Calculated properties

AgAu [R-3m] / DFT (PBEsol) / calculated density: 15.07 g/cm³ / average nearest-neighbor distance: 2.868 Å / lattice parameter a: 2.881 Å / average of the 12 shortest interatomic distances from the Ag site: 2.874 Å
RuPd4PtSi3 [Amm2] / DFT (PBEsol) / calculated density: 10.62 g/cm³ / average nearest-neighbor distance: 2.417 Å / lattice parameter a: 3.620 Å / lattice parameter b: 10.38 Å / lattice parameter c: 6.706 Å / average of the 4 shortest interatomic distances from the Pt site: 2.430 Å
SrCaRh2In8 [Pmm2] / r2SCAN meta-GGA / calculated density: 7.334 g/cm³ / average nearest-neighbor distance: 2.814 Å / lattice parameter a: 4.318 Å / lattice parameter b: 8.679 Å / lattice parameter c: 7.564 Å / average of the 9 shortest interatomic distances from the Rh site: 2.827 Å
PbMn2F6 [P-31m], spins antiparallel between neighbouring (0001) planes / r2SCAN meta-GGA / calculated density: 5.149 g/cm³ / average nearest-neighbor distance: 2.154 Å